compound & symmetry & case & functional & remark & result \\
\hline
alpha-AlF$_{3}$ & - & Mg atom occupying an Al lattice site & HSE06 hybrid DFT & a lower state may be missing; not checked against measurements & zero-phonon transition energy for electron capture by the q = 0 defect 9.31 eV; d$_{FC}$ (electron capture, initial charge state 0) 2.95 eV; mean phonon energy ħω for electron capture at q = 0 62 meV; lower bound on the HR factor for electron capture at charge 0 47.3; classical barrier for nonradiative electron capture in the 0 charge state 3.42 eV; PL peak position for radiative electron capture by the 0 charge state 6.36 eV \\
ferroelectric LiNbO$_{3}$ & - & Ta interstitial & HSE06 hybrid DFT & a lower state may be missing; an unsure finite-size correction; a charge may not be stable; the guest may have taken a host atom's site; this method missed its lab check on levels & no-phonon line energy for hole trapping by the defect in charge state +4 4.19 eV; relaxation energy for hole capture in charge state +4 0.72 eV; mean phonon energy E$_{ph}$ for capture of a hole by the +4 charge state 93 meV; lower bound on the Huang–Rhys factor S for hole capture in charge state +4 7.8; classical activation barrier to radiationless hole capture at a centre of charge +4 4.17 eV; peak photon energy emitted if hole capture by the +4 charge state is radiative 3.47 eV \\
rhombohedral GaInO$_{4}$Zn & R3m, no. 160 & vanadium atom occupying a Zn lattice site & DD-RSH-CAM & this method missed its lab check on levels & zero-phonon transition energy for electron capture by the q = +3 defect 2.42 eV; d$_{FC}$ (electron capture, initial charge state +3) 1.35 eV; mean phonon energy ħω for electron capture at q = +3 89 meV; lower bound on the HR factor for electron capture at charge +3 15.1; classical barrier for nonradiative electron capture in the +3 charge state 0.22 eV; PL peak position for radiative electron capture by the +3 charge state 1.08 eV \\
monoclinic Al$_{7}$GaN$_{8}$ & Cm, no. 8 & Fe interstitial, ordered alloy & DD-RSH-CAM & a lower state may be missing; this method missed its lab check on levels & no-phonon line energy for hole trapping by the defect in charge state +1 3.02 eV; relaxation energy for hole capture in charge state +1 0.78 eV; mean phonon energy E$_{ph}$ for capture of a hole by the +1 charge state 90 meV; lower bound on the Huang–Rhys factor S for hole capture in charge state +1 8.6; classical activation barrier to radiationless hole capture at a centre of charge +1 1.61 eV; peak photon energy emitted if hole capture by the +1 charge state is radiative 2.24 eV \\
2H-MoS2 & P63/mmc & interstitial Ni & r2SCAN+rVV10 with HSE06 band edges & a lower state may be missing & zero-phonon transition energy for electron capture by the q = +1 defect 1.29 eV; d$_{FC}$ (electron capture, initial charge state +1) 0.03 eV; emission FWHM at 300 K for electron capture in charge state +1 0.09 eV \\
cuprite (Cu$_{2}$O) & - & Ru interstitial & r2SCAN with HSE06 band edges & a lower state may be missing; the guest may have taken a host atom's site & no-phonon line energy for hole trapping by the defect in charge state 0 1.16 eV; relaxation energy for hole capture in charge state 0 0.27 eV; mean phonon energy E$_{ph}$ for capture of a hole by the 0 charge state 18 meV; classical activation barrier to radiationless hole capture at a centre of charge 0 0.72 eV; PL band width W(300 K) for hole capture by the 0 state 0.29 eV \\
zinc blende CSi & - & Pt atom occupying a C lattice site & HSE06 hybrid DFT & a charge may not be stable & no-phonon line energy for hole trapping by the defect in charge state +1 1.82 eV; relaxation energy for hole capture in charge state +1 0.39 eV; mean phonon energy E$_{ph}$ for capture of a hole by the +1 charge state 56 meV; classical activation barrier to radiationless hole capture at a centre of charge +1 1.31 eV; peak photon energy emitted if hole capture by the +1 charge state is radiative 1.43 eV; PL band width W(300 K) for hole capture by the +1 state 0.39 eV \\
2H-MoTe2 & P63/mmc & Ru on Mo's site & r2SCAN+rVV10 with HSE06 band edges & - & no-phonon line energy for hole trapping by the defect in charge state 0 0.62 eV; relaxation energy for hole capture in charge state 0 0.14 eV; mean phonon energy E$_{ph}$ for capture of a hole by the 0 charge state 15 meV; lower bound on the Huang–Rhys factor S for hole capture in charge state 0 9.5; classical activation barrier to radiationless hole capture at a centre of charge 0 0.40 eV; PL band width W(300 K) for hole capture by the 0 state 0.20 eV \\
α-quartz O$_{2}$Si & P3$_{2}$21, no. 154 & Fe atom occupying a Si lattice site & HSE06 hybrid DFT & this method missed its lab check on levels & zero-phonon transition energy for electron capture by the q = 0 defect 5.52 eV; d$_{FC}$ (electron capture, initial charge state 0) 1.39 eV; mean phonon energy ħω for electron capture at q = 0 111 meV; lower bound on the HR factor for electron capture at charge 0 12.5; classical barrier for nonradiative electron capture in the 0 charge state 3.08 eV; PL peak position for radiative electron capture by the 0 charge state 4.13 eV \\
zinc blende InP & - & Ti interstitial & r2SCAN+rVV10 with HSE06 band edges & a lower state may be missing; an unsure finite-size correction & zero-phonon transition energy for electron capture by the q = +3 defect 0.93 eV; d$_{FC}$ (electron capture, initial charge state +3) 0.18 eV; mean phonon energy ħω for electron capture at q = +3 31 meV; lower bound on the HR factor for electron capture at charge +3 5.7; classical barrier for nonradiative electron capture in the +3 charge state 0.78 eV; emission FWHM at 300 K for electron capture in charge state +3 0.24 eV \\
beta-Ga$_{2}$O$_{3}$ & C2/m, no. 12 & W atom occupying a Ga lattice site, 4i Wyckoff site, 6 O neighbours, mean distance 2.00 Å & HSE06 hybrid DFT & - & zero-phonon transition energy for electron capture by the q = +3 defect 2.34 eV; d$_{FC}$ (electron capture, initial charge state +3) 1.07 eV; mean phonon energy ħω for electron capture at q = +3 82 meV; lower bound on the HR factor for electron capture at charge +3 13.0; classical barrier for nonradiative electron capture in the +3 charge state 0.38 eV; PL peak position for radiative electron capture by the +3 charge state 1.27 eV \\
ZrO2 & Pca21 & Ir on Zr's site & DD-RSH-CAM & - & zero-phonon transition energy for electron capture by the q = 0 defect 3.32 eV; d$_{FC}$ (electron capture, initial charge state 0) 0.98 eV; mean phonon energy ħω for electron capture at q = 0 77 meV; lower bound on the HR factor for electron capture at charge 0 12.8; classical barrier for nonradiative electron capture in the 0 charge state 1.38 eV; PL peak position for radiative electron capture by the 0 charge state 2.33 eV \\